Compound; Space group; Case; Theory; Remark; me* [m_e]; observed
Cu2HgSiSeS2Te; No. 8; +2% [001] uniaxial strain; HSE; -; 0.16; -
MgAgAlSe3; No. 9; -; r²SCAN; -; 0.18; -
MgPbZn2Te4; No. 38; -; GGA-PBEsol; doubtful: the gap is so narrow that the bands may be inverted; 0.18; -
quartz-type GeO2; -; -; WC; -; 0.40; -
CsRb3P2Br10; Pmm2; at 1.5 GPa; r²SCAN; doubtful; 0.56; -
C14H10P4; No. 2; -; rVV10; -; 1.02; -
AgInOS; No. 14; fixed AgGaOS cell; r²SCAN; -; 0.51; -
H2InCl5; No. 1; -; rev-vdW-DF2; -; 0.76; -
Sb2S2Se; R-3m; -; SCAN+rVV10; -; 0.19; -
Al4SnGeTe2; I-4; -; HSE; -; 0.20; -
orthorhombic tridymite (SiO2); No. 20; [001]–[100] shear strain: +5.4%; N12; -; 0.62; SiO2 (amorphous): electron mass 0.5 m_e (film, tunnelling effective mass, thermally grown thin oxide, Fowler-Nordheim tunnelling)
HfZrSi4C6; Cm; +2% biaxial strain in the (001) plane; TASK; -; 0.34; -
B4SbAsP2; No. 6; [010]–[001] shear strain: +3%; HSE; -; 0.30; -
CuZnAlSe3; No. 8; -; GGA-PBEsol; -; 0.09; -
MgAg2SiTe4; No. 121; -1.5% [110] uniaxial strain; r²SCAN; -; 0.15; -
ordered Hg0.25Zn0.75S; No. 156; biaxial ε∥ = +1%, (0001) plane; GLLB-SC; -; 0.17; -
YScTl2Se4; No. 10; -; vdW-DF-cx; -; 0.78; -
Pb3TeSeI2; No. 8; -; r²SCAN; -; 0.50; -
ScGeNO2; No. 24; -; r²SCAN; -; 0.53; -
B2S3; No. 152; -; LDA; -; 1.34; -
Ca4PbO5; No. 79; -; GGA-PBEsol; -; 0.88; -
CsBiS2; R3m; -; GGA-PBEsol; -; 0.22; -
Se; No. 148; P = 1.5 GPa; EV93; -; 0.44; -
Mg5ZnSe3Te3; No. 156; -; LDA; -; 0.16; -
rhombohedral S; -; biaxial ε∥ = +1.5%, (0001) plane; r²SCAN; doubtful; 1.32; -
SrLaGaO4; No. 107; -; r²SCAN; -; 0.69; -
GaAl2P2As; No. 156; -; HSE; -; 0.38; -
Ge6H16O4P2; No. 2; -; GAM; doubtful; 0.60; -
Pb3Hg2S4Se; No. 119; -; GGA-PBEsol; -; 0.69; -
C6N6S3; No. 11; -; r2SCAN+D3(BJ); -; 1.83; -
Be2SnGePAs3; No. 1; P = 0.5 GPa; r²SCAN; -; 0.32; -
wolframite NiWO4; -; biaxial ε∥ = -2%, (010) plane; GGA-PBEsol; doubtful: the gap is so narrow that the bands may be inverted; 0.86; -